Simulation summary

hybrid DFT (HSE06) predicts that a (11-20)-oriented surface of trigonal magnesium aluminate (MgAl2O4) (P3m1, no. 156) (outermost layer half a plane of AlO2, subsurface MgAlO2, from the bulk band edges) has a valence band maximum below the vacuum level of 7.4 eV.
DFT (r2SCAN) predicts that a (01-11)-oriented trigonal Li3LaAs2 surface (P-3m1, no. 164) (outermost layer half a plane of Li, subsurface Li and As, from the bulk band edges) has a valence band maximum below the vacuum level of 3.5 eV.
hybrid DFT (HSE06) gives a (10-10)-oriented trigonal NiIrF6 surface (P-31c, no. 163) (outermost layer NiF4, subsurface Ir2F4, from the bulk band edges) a valence band maximum below the vacuum level of 7.9 eV.
r2SCAN+rVV10 predicts that the (011) surface of BaLaAgTe2S (Cmcm) (ending in Ag over Te, from the bulk band edges) has a valence band maximum below the vacuum level of 5.4 eV.
r2SCAN+rVV10 predicts that the (0001) surface of SrBi2Te4 (R-3m) (ending in Te over Bi, from the bulk band edges) has a valence band maximum below the vacuum level of 5.3 eV.
hybrid DFT (HSE06) gives a (10-10)-oriented 6H-Ba3ZnRu2O9 surface (outermost layer half a plane of Ba2Zn2, subsurface O, from the bulk band edges) a valence band maximum below the vacuum level of 5.2 eV.
hybrid DFT (HSE06) predicts that a (110)-oriented surface of orthorhombic CaGaO(BO3) (Ccc2, no. 37) (outermost layer Ca, subsurface O and B, from the bulk band edges) has a valence band maximum below the vacuum level of 6.8 eV.
hybrid DFT (HSE06) predicts that a (100)-oriented monoclinic CuTe2I surface (P21/c, no. 14) (outermost layer I, subsurface Cu, from the bulk band edges) has a valence band maximum below the vacuum level of 6.3 eV.